Calculated properties

Within r2SCAN+U, ZnCoPdO4 (Imma) is found to have a shortest Zn–O distance of 1.94 Å, a shortest Pd–O distance of 2.01 Å and a shortest Co–O distance of 2.03 Å. lanthanum nickel borocarbide (I4/mmm, #139) was studied in DFT (r2SCAN), where its shortest B–C distance equals 1.49 Å, its shortest Ni–B distance equals 2.12 Å and its shortest La–C distance equals 2.67 Å. Within DFT (r2SCAN), strontium lutetium oxide (Cmcm, #63) is found to have a shortest Lu–O distance of 2.15 Å and a shortest Sr–O distance of 2.43 Å. barium orthosilicate (Pnma, #62) was studied in DFT (r2SCAN), where its shortest Si–O distance equals 1.63 Å and its shortest Ba–O distance equals 2.61 Å. Within r2SCAN+rVV10, AsTe (P-3m1) is found to have a distance between nearest arsenic atoms of 2.62 Å and a shortest As–Te distance of 2.82 Å. NaGe₂N₃ (Cmc2₁, #36) was studied in DFT (r2SCAN), where its shortest Ge–N distance equals 1.79 Å and its shortest Na–N distance equals 2.35 Å. Within DFT (r2SCAN), PtNa₂O₂ (Immm, #71) is found to have a shortest Pt–O distance of 2.05 Å and a shortest Na–O distance of 2.31 Å. Within r2SCAN+rVV10, GeOSe (P2₁/c, #14) is found to have a shortest Ge–O distance of 1.76 Å and a shortest Ge–Se distance of 2.34 Å. Within DFT (r2SCAN), BaSi7N10 (Pc) is found to have a shortest Si–N distance of 1.66 Å and a shortest Ba–N distance of 2.88 Å. LuO₂H₂Cl (P2₁/m, #11) was studied in r2SCAN+rVV10, where its shortest O–H distance equals 0.97 Å, its shortest Lu–O distance equals 2.28 Å and its shortest H–Cl distance equals 2.45 Å. Within DFT (r2SCAN), In₂HgCu₂S₅ (Cm, #8) is found to have a shortest Cu–S distance of 2.29 Å, a shortest In–S distance of 2.46 Å and a shortest Hg–S distance of 2.49 Å. IrYBa₂O₆ (Fm3̄m, #225) was studied in DFT (r2SCAN), where its shortest Ir–O distance equals 1.96 Å, its shortest Y–O distance equals 2.21 Å and its shortest Ba–O distance equals 2.96 Å. Within DFT (r2SCAN), Sc₇NCl₁₂ (R3̄, #148) is found to have a shortest Sc–N distance of 2.22 Å and a shortest Sc–Cl distance of 2.52 Å. Within r2SCAN+rVV10, magnesium indium selenide (R3̄m, #166) is found to have a shortest In–Se distance of 2.50 Å and a shortest Mg–Se distance of 2.71 Å. Within DFT (r2SCAN), Sc₂Sr₃TeO₉ (P3̄m1, #164) is found to have a shortest Te–O distance of 1.91 Å, a shortest Sc–O distance of 2.00 Å and a shortest Sr–O distance of 2.73 Å. CaZn₂Si₂O₇·H₂O (Aea2, #41) was studied in DFT (r2SCAN), where its shortest H–O distance equals 0.98 Å, its shortest Si–O distance equals 1.61 Å, its shortest Zn–O distance equals 1.94 Å and its shortest Ca–O distance equals 2.29 Å. Sn₂K₂Se₅ (C2/c, #15) was studied in r2SCAN+rVV10, where its shortest Sn–Se distance equals 2.54 Å and its shortest K–Se distance equals 3.25 Å. Hg₅TeS₄ (P3m1, #156) was studied in r2SCAN+rVV10, where its shortest Hg–S distance equals 2.51 Å and its shortest Hg–Te distance equals 2.77 Å. Within DFT (r2SCAN), Sc₂MgO₄ (Fd3̄m, #227) is found to have a shortest Mg–O distance of 2.03 Å and a shortest Sc–O distance of 2.11 Å. monoclinic double perovskite barium neodymium niobate (C2/m, #12) was studied in DFT (r2SCAN), where its shortest Nb–O distance equals 2.00 Å, its shortest Nd–O distance equals 2.35 Å and its shortest Ba–O distance equals 2.70 Å. Ni(VO)2(PO4)2 (P21/c) was studied in r2SCAN+U, where its shortest P–O distance equals 1.52 Å, its shortest V–O distance equals 1.66 Å and its shortest Ni–O distance equals 2.04 Å. Within DFT (r2SCAN), TaNdNaKO₅ (P4/nmm, #129) is found to have a shortest Ta–O distance of 1.84 Å, a shortest Na–O distance of 2.26 Å, a shortest Nd–O distance of 2.48 Å and a shortest K–O distance of 2.88 Å. NaPF6 (Fm-3m) was studied in DFT (r2SCAN), where its shortest P–F distance equals 1.61 Å and its shortest Na–F distance equals 2.27 Å. Co₂ZnS₄ (Fd3̄m, #227) was studied in DFT (r2SCAN), where its shortest Co–S distance equals 2.26 Å and its shortest Zn–S distance equals 2.32 Å. Sc₂Sr₂O₅ (C2/m, #12) was studied in DFT (r2SCAN), where its shortest Sc–O distance equals 1.95 Å and its shortest Sr–O distance equals 2.47 Å. BiLa₃O₆ (R3̄, #148) was studied in DFT (r2SCAN), where its shortest Bi–O distance equals 2.37 Å and its shortest La–O distance equals 2.38 Å. Within DFT (r2SCAN), PbBaSi₂O₆ (Cmcm, #63) is found to have a shortest Si–O distance of 1.61 Å, a shortest Pb–O distance of 2.33 Å and a shortest Ba–O distance of 2.85 Å. Within DFT (r2SCAN), barium zinc oxysulfide (Cmcm, #63) is found to have a shortest Zn–O distance of 1.98 Å, a shortest Zn–S distance of 2.32 Å and a shortest Ba–O distance of 2.86 Å. Within r2SCAN+U, Fe2Mo3O8 (Cmc21) is found to have a shortest Mo–O distance of 1.95 Å and a shortest Fe–O distance of 1.97 Å. BiCa₃As (Pmmn, #59) was studied in r2SCAN+rVV10, where its shortest Ca–As distance equals 2.95 Å and its shortest Ca–Bi distance equals 3.07 Å. InMoO4F (C2/m) was studied in DFT (r2SCAN), where its shortest Mo–O distance equals 1.76 Å and its shortest In–F distance equals 2.10 Å. VTaCu₆S₈ (P4̄m2, #115) was studied in DFT (r2SCAN), where its shortest V–S distance equals 2.20 Å, its shortest Cu–S distance equals 2.29 Å and its shortest Ta–S distance equals 2.31 Å.